Formula & Space group & System & Theory & Result \\
\hline
YMg2Cr3S8 & R-3m & - & r2SCAN+SOC & MAE/V -0.068 MJ/m³; magnetic anisotropy energy (MAE) -0.040 meV per magnetic atom \\
tetragonal LaSnS & P4/nmm, no. 129 & - & r2SCAN+rVV10 & L* 66; CIELAB a* (+ red, − green) 5; b* coordinate in CIELAB colour space 2; C*$_{ab}$ 6 \\
tetragonal CaZrNi$_{2}$ & P4/mmm, no. 123 & - & r²SCAN & bulk modulus 80 GPa \\
triclinic K$_{2}$IF$_{5}$ & P$\bar{1}$, no. 2 & - & r²SCAN & energy separation between the two highest valence bands 0.42 eV \\
tetragonal Mg$_{30}$ZnMnO$_{32}$ & P4/mmm, no. 123 & - & HSE06 & highest Mn on-site moment magnitude within atom-centered spheres 4.19 Bohr magnetons \\
Sc4MgSb5 & Immm & - & r2SCAN+rVV10 & C$_{abs}$/V of a small sphere in water (400–700 nm) 13 μm²/μm³; C$_{abs}$/V of a small sphere in water (700–1350 nm) 5.4 μm²/μm³ \\
monoclinic Ag$_{2}$CdSnTe$_{3}$S & Cm, no. 8 & - & r2SCAN+rVV10 & mean Ag Bader volume 24.4 Å3; mean Cd Bader volume 23.7 Å3; mean Sn Bader volume 24.5 Å3; mean Te Bader volume 40.2 Å3; mean S Bader volume 28.1 Å3 \\
CaIrGe2Si & I4mm & - & r²SCAN & Si 3p orbital occupancy per atom 2.9; centre of gravity of the occupied Si 3p states with respect to the Fermi energy -3.59 eV \\
tetragonal NiCoTeO$_{6}$ & P4$_{2}$nm, no. 102 & - & r2SCAN+U shifted to the HSE06 gap & static refractive index n(0) 3.50; ε$_{inf}$ 12.2; refractive index at 589 nm 2.26; static electronic birefringence 0.279; Δn(589 nm) 0.200; direct optical absorption onset E$_{onset}$ at 1 μm⁻¹ 0.94 eV \\
orthorhombic MnRu$_{3}$Ga$_{2}$ & Cmmm, no. 65 & - & r²SCAN & mean net atomic charge of Mn from Bader analysis 0.76 e; mean net atomic charge of Ru from Bader analysis -0.58 e; mean net atomic charge of Ga from Bader analysis 0.49 e \\
monoclinic Ni$_{5}$IrGa$_{6}$ & C2/m, no. 12 & - & r²SCAN & unscreened Drude plasma energy 5.09 eV; lowest unscreened intraband plasma energy over electric-field directions 4.64 eV; lowest plasmon excitation energy 18.58 eV; LSPR quality factor −ε′/ε″ (λ = 633 nm) 0.04; total solar absorptance of an opaque surface 40 %; T$_{vis}$ of a 10 nm film 36 % \\
monoclinic Pd$_{8}$ZnAs$_{2}$ & Cm, no. 8 & - & r²SCAN & elastic constant C$_{11}$ 219 GPa; elastic constant C$_{12}$ 131 GPa; elastic constant C$_{13}$ 137 GPa; elastic constant C$_{22}$ 226 GPa; elastic constant C$_{23}$ 150 GPa; elastic constant C$_{33}$ 172 GPa \\
orthorhombic TbVB$_{4}$ & Pbam, no. 55 & - & r²SCAN & Tb 5d orbital occupancy per atom 2.1; centre of gravity of the occupied Tb 5d states with respect to the Fermi energy -3.56 eV; V 3d orbital occupancy per atom 3.7; centre of gravity of the occupied V 3d states with respect to the Fermi energy -2.18 eV; B 2p orbital occupancy per atom 2.5; centre of gravity of the occupied B 2p states with respect to the Fermi energy -4.01 eV \\
tetragonal Sc$_{2}$RuIn$_{2}$ & I4/mmm, no. 139 & Mössbauer hyperfine parameters of 99Ru & r²SCAN & isomer shift (IS) at the Ru site relative to Ru metal 0.01 mm/s; signed quadrupole coupling constant (QCC) of Ru 0.68 mm/s; Ru-site V$_{zz}$ 8.74 ×10²¹ V/m²; asymmetry parameter η of the Ru EFG tensor 0.00 \\
monoclinic NbPd$_{4}$Cu & C2/m, no. 12 & - & r²SCAN & C$_{abs}$/V of a small sphere in water (400–700 nm) 8.7 μm²/μm³; C$_{abs}$/V of a small sphere in water (700–1350 nm) 3.4 μm²/μm³ \\
PrSiAs3 & Pna21 & - & r²SCAN & mean Pr Bader volume 21.0 Å3; mean Si Bader volume 12.3 Å3; mean As Bader volume 28.4 Å3 \\